First-principles data

| Crystal | Space group | Theory | Mean distance from S to its 6 nearest neighbours [Å] | Mean distance from Te to its 6 nearest neighbours [Å] |
|---|---|---|---|---|
| Sc$_{6}$TeS$_{4}$ | C2/m | r2SCAN | 2.598 | 2.910 |
| MgCa$_{5}$Te$_{4}$S$_{2}$ | C2/m | r2SCAN | 2.950 | 3.120 |